Simulation summary

We ran r2SCAN molecular dynamics on one impact of a neutral 25 eV He atom on rearranged form of amorphous Si3N4 with F and NH (incident along the normal, aimed at a point 0.1 Å from the highest Si atom, on a line that passes 0.69 Å from F 0.6 Å above the top and 0.10 Å from Si 0.8 Å below the top, slab at 0 K) (remark: one trajectory, not a mean; a learned potential made the glass) and found that its max. recoil energy (target N atoms) is 1.06 eV, its max. recoil energy (target F atoms) is 5.81 eV and its max. recoil energy (target H atoms) is 0.88 eV.